Computed values

compound, case, method, remark, +1/-1 trap level above the In0.5Ga0.5As valence band edge [eV]
H interstitial near where Al2O3 meets the (110) face of In0.5Ga0.5As, "0.2 Å into the amorphous Al2O3 from interface 2, the lower (110) face of In0.5Ga0.5As against Al2O3, bonded to 1 As at charge +1, bonded to 1 Al + 1 Ga at charge -1", TASK, one site in one model; includes a wider rearrangement of the stack; the same calculation in HSE06 missed its lab check, 0.77